Simulation summary

InGa6P3As4 in R3m, neutral Ga vacancy (site 3 of 6), 42-atom cell, from the pure elements
functional: HSE
remark: doubtful: it includes the strain energy of another functional's geometry
formation energy: 4.25 eV

WPt in Amm2, neutral Pt_W defect (next to 8 Pt and 4 W), Pt-rich limit, 36-atom supercell
functional: r²SCAN
formation energy: 0.28 eV

K2PdF3Cl in Amm2, neutral Cl_Pd defect, 28-atom supercell, referenced to the pure elements
functional: vdW-DF
remark: doubtful: it includes the strain energy of another functional's geometry
formation energy: 2.15 eV

Ti3Pt2NiSi3 in P3m1, neutral Ni vacancy, 36-atom cell, from the pure elements
functional: optB88-vdW
remark: doubtful: it includes the strain energy of another functional's geometry
formation energy: 2.25 eV

Zr2Te in C2/m, neutral V_Zr defect (next to 5 Te and 8 Zr), Zr-rich limit, 36-atom supercell
functional: LDA
remark: doubtful: it includes the strain energy of another functional's geometry
formation energy: 1.73 eV

ordered Mg0.5Hg0.5S in R-3m, neutral V_Mg defect, 28-atom supercell, referenced to the pure elements
functional: r2SCAN+rVV10
remark: doubtful: it includes the strain energy of another functional's geometry
formation energy: 6.32 eV

ordered Mg0.5Zn0.5S0.75Te0.25 in P3m1, neutral F_i defect, 32-atom supercell, referenced to the pure elements
functional: SevenNet-l3i5 (machine-learned potential)
formation energy: -3.69 eV

PtCu3Al in R3m, neutral Pt_Cu defect (next to 3 Al, 6 Cu and 3 Pt), 35-atom supercell, referenced to the pure elements
functional: r2SCAN+SOC
remark: doubtful: it includes the strain energy of another functional's geometry
formation energy: -0.97 eV

GaAl2BAs4 in R3m, neutral V_Al defect (site 1 of 2), 32-atom supercell, referenced to the pure elements
functional: GGA-PBEsol
remark: doubtful
formation energy: 3.04 eV

La2CoGe2 in C2/m, neutral Co_Ge defect (9-fold site), 30-atom supercell, referenced to the pure elements
functional: HSE
remark: doubtful: it includes the strain energy of another functional's geometry
formation energy: -2.99 eV

FrBe2BO3F2 in R32, neutral V_O defect, 36-atom supercell, referenced to the pure elements
functional: HSE
remark: doubtful: it includes the strain energy of another functional's geometry
formation energy: 7.21 eV

NbMo3S3Se5 in Cm, neutral V_S defect (next to 3 Mo), 24-atom supercell, referenced to the pure elements
functional: rVV10
formation energy: 3.34 eV

MgNi2Al in Fm-3m, neutral Al-on-Mg antisite, 32-atom cell, from the pure elements
functional: r²SCAN
formation energy: -1.22 eV

ordered W0.5Mo0.5Ge0.5Si1.5 in P4/mmm, neutral V_Si defect (next to 1 Ge, 4 Mo, 4 Si and 1 W), 48-atom supercell, referenced to the pure elements
functional: PET-OMAD-S (machine-learned potential)
formation energy: 2.30 eV

Ta2MoN3 in Pmc2_1, neutral V_N defect (next to 2 Mo and 3 Ta), 24-atom supercell, referenced to the pure elements
functional: HSE
remark: doubtful: it includes the strain energy of another functional's geometry
formation energy: 1.71 eV

Ta2Nb4As3P3 in Imm2, neutral V_As defect (site 1 of 3), 48-atom supercell, referenced to the pure elements
functional: MACE-MPA-0 (machine-learned potential)
formation energy: 2.99 eV

Hf2NiSi2 in C2/m, neutral V_Ni defect, 30-atom supercell, referenced to the pure elements
functional: GGA-PBEsol
formation energy: 2.06 eV

Pd6Ag5Sn in P2/m, neutral Pd vacancy (next to 6 Ag, 4 Pd and 2 Sn), 24-atom cell, from the pure elements
functional: GGA-PBEsol
formation energy: 1.14 eV

La3Cu8Zn in P3m1, neutral V_La defect (next to 12 Cu and 4 La), 36-atom supercell, referenced to the pure elements
functional: HSE
remark: doubtful: it includes the strain energy of another functional's geometry
formation energy: 0.29 eV

HfPt2S3Se3 in P3m1, neutral V_Se defect (site 1 of 3), 36-atom supercell, referenced to the pure elements
functional: r2SCAN-L
remark: doubtful: it includes the strain energy of another functional's geometry
formation energy: 1.80 eV

MgPb2SSe2 in P3m1, neutral Pb_S defect, 24-atom supercell, referenced to the pure elements
functional: GGA-PBEsol
remark: doubtful
formation energy: 3.52 eV

HfTa5C6 in P-3m1, neutral Ta_Hf defect, 48-atom supercell, referenced to the pure elements
functional: GGA-PBEsol
formation energy: 0.75 eV

Ti2Pd5 in P-1, neutral V_Ti defect, Pd-rich limit, 28-atom supercell
functional: PET-MAD-S 1.6 (machine-learned potential)
formation energy: 0.47 eV

Ta2NbW4 in Cm, neutral W_Ta defect (14-fold site), 28-atom supercell, referenced to the pure elements
functional: OFR2
remark: doubtful: it includes the strain energy of another functional's geometry
formation energy: -0.13 eV

LaYInGa in P4mm, neutral Y vacancy, 32-atom cell, from the pure elements
functional: LDA
remark: doubtful: it includes the strain energy of another functional's geometry
formation energy: 2.04 eV

ordered Ta1.5Nb0.5VC3 in P3m1, neutral Vac_C defect (site 6 of 6), 48-atom supercell, referenced to the pure elements
functional: r2SCAN+D3(BJ)
formation energy: 0.18 eV

Ni6AuCu2Sn3 in I4/mmm, neutral V_Ni defect (8-fold site), 24-atom supercell, referenced to the pure elements
functional: r2SCAN+rVV10
formation energy: 0.17 eV

TaW3SSe7 in Pm, neutral V_Se defect (site 2 of 7), 24-atom supercell, referenced to the pure elements
functional: HSE
remark: doubtful: it includes the strain energy of another functional's geometry
formation energy: 3.04 eV

titanium dibromide in C2/m, neutral V_Br defect (site 2 of 2), Ti-rich limit, 36-atom supercell
functional: LDA
remark: doubtful: it includes the strain energy of another functional's geometry
formation energy: 2.00 eV

HfCoSi in P4/nmm, neutral Hf vacancy, 24-atom cell, from the pure elements
functional: GGA-PBEsol
formation energy: 4.21 eV

Sr4Zn3Ga in Pmm2, neutral Ga_i defect, 32-atom supercell, referenced to the pure elements
functional: MS1
remark: doubtful: it includes the strain energy of another functional's geometry
formation energy: 0.23 eV

LiH3NI in P2_1, neutral Ar_i defect, 48-atom supercell, referenced to the pure elements
functional: r2SCAN+D3(BJ)
formation energy: 0.84 eV